First-principles data

Formula & Space group & System & Method & Remark & Result \\
\hline
ordered Sn₀.₃₇₅Ge₀.₆₂₅ & Pm, no. 6 & - & GGA-PBEsol & - & distance from tin to the closest atom in its first coordination shell 2.602 Å; largest Sn–ligand distance in the first coordination shell 2.770 Å \\
PbZrTe₃ & R3m, no. 160 & - & DFT-LDA & - & ΔE_f -0.65 eV/atom \\
LuAlNb₂O₈ & Cm, no. 8 & - & GGA-PBE & - & CBM effective mass 1.28 m₀ \\
anatase hafnium dioxide & I4₁/amd, no. 141 & - & GGA-PBEsol & - & total energy with respect to the Pca21 structure 19.65 meV atom⁻¹ \\
Pb₅C₄Ge & R3m, no. 160 & - & optB88-vdW & - & mean density of states in a window of roughly ±0.2 eV centred on E_F 0.189 states/eV per atom \\
HfSiC2 & P63mc & - & PBE+SOC & - & cell volume per atom 13.3 Å³/atom \\
BaPbHf₂O₆ & Pmm2, no. 25 & +2.4% uniaxial strain along [001] & MACE-MPA-0+D3(BJ) (machine-learned potential) & - & E(ε) − E(0) 5.292 meV atom⁻¹; applied uniaxial stress (σ > 0 for tension) 4.455 GPa \\
ZrMo₂O₈ (zirconium(IV) molybdate) & P3̄m1, no. 164 & - & r2SCAN meta-GGA & doubtful: it includes the strain energy of another functional's geometry & ΔE_f -2.58 eV/atom \\